DFT results

YbAuBi (P63mc) by r2SCAN+rVV10 -> compression modulus 63 GPa